Simulation summary

Mn4Pd5 (space group I4/mmm), lattice fixed to that of Mn4Co5 / DFT-HSE06 / DOS within ~0.2 eV of EF: 0.616 states/eV per atom
Au6InSn (space group Cmmm) / DFT-PBEsol / DOS within ~0.4 eV of EF: 0.339 states/eV per atom / E − E(I4/mmm ordering): 1.711 meV atom⁻¹
Ga6TeSSe (space group Cm) / PET-OMat-S (machine-learned potential) / average volume per atom: 23.4 Å3/atom
copper monoxide (CuO) (space group P4_2/mmc), [001], [100] shear strain component = +4.5% / DFT-r2SCAN / average nearest-neighbor distance: 1.934 Å / distance from oxygen to the closest atom in its first coordination shell: 1.933 Å / distance from oxygen to the furthest atom in its first coordination sphere: 1.942 Å
SrPtSn3 (space group I4mm) / DFT-r2SCAN / DOS within ~0.2 eV of EF: 0.313 states/eV per atom
C6H4Br2O2Te (space group Pc) / HSE06+D3 / calculated energy band gap: 3.20 eV
V3Al (space group Cmcm) / HSEsol / average volume per atom: 13.2 Å3/atom
BaSbAsO6 (space group P312) / DD-RSH-CAM / calculated energy band gap: 6.77 eV
B2 AgSc (space group Pm-3m) / DFT-PBEsol / calculated energy band gap: 0.00 eV
Sb2AgTe4 (space group P3m1) / DFT-HSE06 / calculated energy band gap: 0.00 eV
Sr2PtCoSi2 (space group P-4m2), (001) plane strained biaxially by +1.6%, remaining dimensions unchanged / MACE-MPA-0 (machine-learned potential) (remark: doubtful: it relaxed to a cell whose proportions differ from the given one's by over 8%) / strain energy: 4.016 meV atom⁻¹ / avg. in-plane stress (+ = tension): 1.635 GPa
Zn2Pb2SSe3 (space group P3m1) / DFT-HSE06 / calculated energy band gap: 1.50 eV